| Formula | Space group | Case | Functional | Remark | Result |
|---|---|---|---|---|---|
| amorphous HfO2 on monolayer WS2 | - | O atom (bonded to 2 Hf at 1.97 to 1.98 Å with an angle of 102°; 0.0 Å from the defect's centre; 1.2 Å into the amorphous HfO2 from the interface) at an O dangling bond (backed by two Hf) (charge -1; 1.2 Å into the amorphous HfO2 from the interface) in a stack | HSE06 ΔSCF on HSE06+D3(BJ) geometries | atoms' shifts narrowly missed their lab check; one small model of the interface | O 1s binding energy shift with respect to the same atom without the defect -2.70 eV |
| Si–Ge bond oxidation in SiH₂(GeH₃)-GeH₃ (SiGe model cluster) by aqueous HO₂⁻ | - | no extra waters treated explicitly, 1 molar etchant, oxidation in multiple steps | ωB97M-V/C-PCM//B3LYP-D4 | this method missed its lab check; another path, with a much lower barrier, may be taken instead; with so few waters the barrier may be far off; ωB97M-V's barriers for Ge and SiGe are far above those from measured etch rates | Δ‡G at 25 °C (greatest increase from the reactants or any preceding local minimum) 34.0 kJ mol⁻¹; log10 of the per-bond transition state theory rate in s⁻¹ at 25 °C in 1 M etchant 6.8 |
| TiO₂(101) (anatase, clean surface) | - | surface O atom (bonded to 3 Ti, and to Cl of the adsorbate; 0.5 Å below the adsorbate-free surface's top heavy atom) beside intact adsorbed ClF3, adsorbed at a surface density of 0.86 × 10¹⁴ per cm² | r2SCAN on r2SCAN+rVV10 geometries | at best metastable, as a reacted form is lower | ground-state Bader charge of O -1.10 e; Bader charge of O with the core hole (hole charge included) -0.74 e |
| clean Rh(111) | - | ordered monolayer of the phosphonic acid C4H11O3P (R-PO(OH)2 → RPO3H* + ½ H2, R = butyl), grafting density 3.22 molecules/nm², 1 per simulation cell | rev-vdW-DF2 | this kind of calculation missed its lab check | film thickness from the topmost atom of the uncoated substrate to the topmost atom of the monolayer, ignoring hydrogen 5.9 Å |
| surface reaction Si₂H₆(ads) + F(ads) → SiH₃SiH₂(ads) + HF(ads) on Ir(211) bearing 12.8 preadsorbed F per nm² | - | periodic surface cell of 1.09 square nanometres | rev-vdW-DF2 | not checked against measurements; the layer rearranges into a higher form than its reference, and a lower one may exist; a pose with a barely broken bond is lower; an adsorbed state may be short-lived; it may split as it lands; an adsorbate has partly split | reaction energy for separately adsorbed reactants and products -1.68 eV |
| ZnInGaO4 | R3m | Fe on In's site, ordered model, charge +1, 4 unpaired electrons, no free-carrier scattering, 1e20 defects/cm³, averaged over directions | HSE06 (partly with r2SCAN force constants) + T-matrix and Boltzmann transport | the same calculation in r2SCAN missed its lab check on dopants that give free carriers; leaves out scattering by the defect's spin or reorientation; the change in the bonds probably reaches beyond the atoms calculated; the real, disordered material conducts heat much less well | κ_lat at 300 K with the defects modeled as pure mass disorder 23.6 W/(m K) |
| hexagonal lanthanum oxide | - | zirconium on the lanthanum site, charge 0, spin 1/2, about Cs symmetry, nucleus: La with 7 O at 2.36 to 2.69 Å, 4.02 Å from the atom with the most spin, mean of 2 alike | r2SCAN on HSE06 geometries | hardly checked against measurements for such a metal; this charge is never the stable one; the isotropic part lacks core polarization | isotropic part of the ¹³⁹La hyperfine tensor 12.0 MHz; lanthanum-139 axial hyperfine parameter b (with A∥ = a + 2b) 0.62 MHz |
| diamond cubic Si | Fd-3m | Au on Si's site next to B on Si's site, in its lowest form at each charge | r²SCAN | - | charge-state +1 relaxation volume, Fermi level pinned to the valence band edge -14.7 Å³; charge-state +1 relaxation volume, Fermi level pinned to the conduction band edge -17.5 Å³; biaxial strain coefficient of the formation energy ((001) plane, tensile strain positive) in charge state +1, Fermi energy at the valence-band maximum 112 meV/%; strain derivative of the defect formation energy for uniaxial stress along [110] (tensile strain positive), charge state +1, EF at the VBM, minimum over defect orientations 19 meV/%; strain coefficient of the formation energy (tension positive) for uniaxial loading along [110] with free lateral relaxation, most positive over orientations, charge +1, Fermi level at EV 86 meV/% |
| gaseous CoCl2(NH2) | - | name: amidodichlorocobalt | G0W0@ωB97X-D3(BJ)//ωB97X-D3(BJ) | not checked against measurements | ionisation energy of occupied level 25, counted from the highest, degenerate levels grouped 24.8 eV; ionisation energy of occupied level 26, counted from the highest, degenerate levels grouped 27.2 eV; ionisation energy of occupied level 27, counted from the highest, degenerate levels grouped 28.2 eV |
| a-In-Ga-O (cation ratio In:Ga = 1:1) | - | O atom (neighbours In at 2.06 Å (which has 5 O), In at 2.11 Å (5 O), In at 2.14 Å (6 O)), sample 8, generated by quenching, no defect introduced, smeared by 1 eV, energy axis anchored to the peak position measured for ZnO | r2SCAN with half a core hole | such values missed their lab check; a learned potential made the glass | onset energy of the oxygen K-edge NEXAFS spectrum at the 0.25 Mb level 531.20 eV; O K-edge XAS intensity-weighted average energy (IWAE, 528–548 eV) 538.32 eV; O K-edge XAS peak position (1st of 2 peaks) 533.1 eV; energy of the 2nd of 2 maxima in the oxygen K-edge X-ray absorption spectrum 537.7 eV |
| Al(001)/P4mm-PbTiO₃(001)/Al(001) junction in short circuit | - | 16 cation planes, lower termination TiO₂, upper termination PbO, face-centered cubic Al epitaxially strained to the film, no intermixing, single domain, P away from the lower interface, planes counted from the lower interface, from which P points away | r2SCAN+rVV10 | not checked against measurements | N(EF) in cation plane 13 0.0026 per eV per cation; N(EF) in cation plane 14 0.0079 per eV per cation; N(EF) in cation plane 15 0.062 per eV per cation; N(EF) in cation plane 16 0.28 per eV per cation |
| vanadium nitride | P6̄m2 | fluorine interstitial defect, p(F₂) = 1 bar, compound formation neglected | PBEsol on rescaled r2SCAN geometries | not checked against measurements | base-10 logarithm of the solid solubility of fluorine at 100 °C in atoms per matrix atom -38.4; base-10 logarithm of the solid solubility of fluorine at 400 °C in atoms per matrix atom -23.7; base-10 logarithm of the solid solubility of fluorine at 800 °C in atoms per matrix atom -16.8 |
| a-InGaZnO (In:Ga:Zn = 5:1:3) | - | O atom (bonded to 3 In and 1 Zn; 3.87 Å from the defect) at an O vacancy (charge +2; the missing O was bonded to 3 In and 1 Zn; nearest metals Zn at 2.1 Å, In at 2.5 Å, In at 2.6 Å, In at 2.8 Å and Zn at 3.1 Å) | r²SCAN | not checked against measurements; a learned potential made the glass; includes a lasting rearrangement of the glass; without the cell's charged background, about 0.2 eV higher per unit of positive charge; with the core hole its sign may differ | O 1s XPS binding energy shift (initial-state approximation) referenced to the mean of all O sites in the defect-free film 0.53 eV; initial-state O 1s core-level shift (CLS) from the same atom's binding energy in the pristine structure 0.11 eV |
| substitutional In replacing one N atom at a depth of 0.8 Å beneath the N-terminated ε-TaN(101̄1) surface | - | In moves off-site on relaxation | BEEF-vdW on rescaled rev-vdW-DF2 geometries | the same calculation in rev-vdW-DF2 missed its lab check on pure metals | N→In substitution energy, In from gaseous InH₃ minus 3/2 H₂, N to gaseous NH₃ minus 3/2 H₂ -0.63 eV |
| a-Ga-Zn-O (cation ratio Ga:Zn = 2:1) | - | Ga atom (neighbours O at 1.87, 1.92, 1.96 and 2.08 Å; H at 1.61 Å; nearest metal Zn at 2.86 Å; 1.61 Å from the defect) at an O vacancy with one H 2.5 Å away (charge -1; as H on metal; the missing O was bonded to 2 Ga and 2 Zn; the metals nearest to the vacant site are Zn at 1.6 Å, Ga at 2.1 Å, Ga at 2.2 Å, Zn at 2.4 Å and Ga at 3.6 Å) | HSE06 ΔSCF on r2SCAN geometries | not checked against measurements; a learned potential made the glass; metals trap two of the electrons; without the cell's charged background, about 0.2 eV higher per unit of positive charge | Ga 2p core-level shift (CLS) from the mean Ga binding energy in the pristine film -0.75 eV |
| initially clean Cu(110) surface with Cl at a coverage of 5.6 × 10¹⁴ cm⁻² | - | recoil ejection of Cl from the surface, 0.72 nm² slab at 0 K, outermost Cl with 2 bonds to substrate Cu, launched at 4.052 eV along the outward normal, single run | r2SCAN molecular dynamics | - | Cl kinetic energy perpendicular to the surface at 13.05 fs 3.15 eV; Cl kinetic energy perpendicular to the surface at 24.71 fs 2.19 eV; Cl kinetic energy perpendicular to the surface at 42.17 fs 1.30 eV; Cl kinetic energy perpendicular to the surface at 64.97 fs 0.75 eV; Cl kinetic energy perpendicular to the surface at 87.19 fs 0.58 eV |
| nickel | - | defect pair of a substitutional gold atom and a monovacancy, lowest-energy structure on the migration pathway | GGA-PBEsol | the same calculation in RPBE missed its lab check | lowest eigenvalue of the elastic dipole tensor (positive for lattice expansion) 2.4 eV; median of the three elastic dipole tensor eigenvalues (positive when the crystal tends to expand) 5.2 eV; elastic dipole tensor, max. principal value (> 0 for expansion) 5.9 eV |
| Ge(111) with a single hydrogen atom chemisorbed on each first-layer germanium atom | - | etch step (*Ge)GeBr3 + HCl(g) → *GeH + GeBr3Cl(g) (HCl breaking the last Ge-Ge back bond), lateral cell size: 1.25 nm² | transition-state theory on HSE06-D3(BJ)//r2SCAN+rVV10 | r2SCAN+rVV10 missed its lab check on barriers; a barrierless path may exist | log₁₀[r(1 Torr, 25 °C)/s⁻¹] for reaction from the gas phase (r per free site) -33.5; log₁₀[r(1 Torr, 250 °C)/s⁻¹] for reaction from the gas phase (r per free site) -17.9; log₁₀[r(1 Torr, 600 °C)/s⁻¹] for reaction from the gas phase (r per free site) -9.4; log10 of the rate constant in s⁻¹ for reaction from the adsorbed state at 25 °C -28.9; log10 of the rate constant in s⁻¹ for reaction from the adsorbed state at 250 °C -11.5; log10 of the rate constant in s⁻¹ for reaction from the adsorbed state at 600 °C -2.2 |
| molybdenum mononitride | Pnma | He at a vacancy trap on the Mo sublattice | PBEsol on rescaled r2SCAN geometries | not checked against measurements | log₁₀(N_vac/N_host) for a trapped He fraction of 0.5 at T = 100 °C -50.2; log₁₀(N_vac/N_host) for a trapped He fraction of 0.5 at T = 400 °C -28.1; log₁₀(N_vac/N_host) for a trapped He fraction of 0.5 at T = 800 °C -17.9 |
| HZO | Pc | defect pair of fluorine on the oxygen site and lanthanum on the hafnium site, polar orthorhombic phase, Hf and Zr in alternate (001) planes, charge -1, spin 1/2, on the O site with 1 Hf and 2 Zr at a mean 2.11 Å, about C1 symmetry, nucleus: Zr with 6 O at 2.10 to 2.40 Å and 1 F at 2.16 Å, with the most spin | r2SCAN on HSE06 geometries | hardly checked against measurements for such a metal; much of the isotropic part may be the PAW potential's error; the isotropic part is numerically unsure by about 3 MHz; the orbital term is left out, and may be large; the isotropic part lacks core polarization; in a test radical the isotropic part was over 25% off the all-electron value | ⁹¹Zr isotropic hyperfine coupling constant 54.9 MHz |
| InAlP₂ | P4̄m2 | copper on the aluminum site | HSE | not converged with the cell's size; less sure for a partly filled d or f shell; this method missed its lab check | transition level ε(−/0) measured from the VBM 0.34 eV; transition level ε(−/0) measured down from the CBM 1.92 eV |
| gaseous AlMe2(NC4H8) | - | name: dimethyl(pyrrolidino)aluminium | ωB97M-V//ωB97X-D3(BJ) | not checked against measurements | adiabatic ionization energy 7.42 eV |
| tetragonal SrTiO₃(001) surface with SrO termination, bare to begin with, plus 9.9 adsorbed HBr per nm² | - | removal of one surface atom as H2O(g), in-plane supercell area: 1.21 nm2 | r2SCAN+rVV10 | not checked against measurements; a lower structure may exist; a rebuilt layer, which a real surface needn't reach; an upper bound | removal energy of the most easily removed site found, with surface species providing any ligands 1.88 eV |
| amorphous In-Ga oxide (In:Ga = 1:5) | - | Ga atom (bonded to 5 O; 3.99 Å from the defect) at an O vacancy holding two H (charge +2; as one H on metal and a hydroxyl; the missing O was bonded to 3 Ga; nearest metals Ga at 1.8 Å, Ga at 2.1 Å, Ga at 2.1 Å, Ga at 3.1 Å and Ga at 3.6 Å) | r²SCAN | not checked against measurements; a learned potential made the glass; without the cell's charged background, about 0.2 eV higher per unit of positive charge; with the core hole its sign may differ | Ga 1s XPS binding energy shift (initial-state approximation) referenced to the mean of all Ga sites in the defect-free film 0.18 eV; initial-state Ga 1s core-level shift (CLS) from the same atom's binding energy in the pristine structure -0.07 eV |